Simulation summary

compound, system, method, remark, change in band position relative to the Fermi level in cation plane 1 on introducing the defect [eV], change in band position relative to the Fermi level in cation plane 2 on introducing the defect [eV], change in band position relative to the Fermi level in cation plane 3 on introducing the defect [eV], change in band position relative to the Fermi level in cation plane 4 on introducing the defect [eV], change in band position relative to the Fermi level in cation plane 5 on introducing the defect [eV], change in band position relative to the Fermi level in cation plane 6 on introducing the defect [eV]
"shorted Hf0.5Zr0.5O2 FeCAP (Pca21 phase, (001) orientation) with RhAl(110) on both sides", "8 cation planes thick, ordered alloy, CsCl-type RhAl strained to fit the film, abrupt single-domain model, polarization counted from cubic fluorite, polarized from bottom to top, with one O moved from the film's outermost layer into the electrode at the bottom interface, one per 79 Å², neutral cell, planes counted from the interface that the polarization points away from", r²SCAN+rVV10, not checked against measurements; an electrode reconstructed, -0.04, -0.06, -0.06, -0.03, -0.02, -0.01
"shorted Hf0.5Zr0.5O2 FeCAP (Pca21 phase, (001) orientation) with RuAl(110) on both sides", "8 cation planes thick, ordered alloy, CsCl-type RuAl strained to fit the film, abrupt single-domain model, polarization counted from cubic fluorite, polarized from bottom to top, with one O moved from the film's outermost layer into the electrode at the top interface, one per 79 Å², neutral cell, planes counted from the interface that the polarization points away from", r²SCAN+rVV10, not checked against measurements, 0.00, -0.01, -0.01, -0.02, -0.03, -0.05
shorted FeCAP made of (001)-oriented Pca21 Hf0.5Zr0.5O2 and Mo(110) electrodes, "8 cation planes thick, ordered alloy, bcc Mo strained to fit the film, abrupt single-domain model, polarization counted from cubic fluorite, polarized from bottom to top, with one O vacancy between cation planes 5 and 6 from the bottom, on a site that is threefold in the bulk, one per 79 Å², neutral cell, planes counted from the interface that the polarization points away from", r²SCAN+rVV10, not checked against measurements; the defect is spread over several sites, -0.14, -0.37, -0.56, -0.72, -0.74, -0.71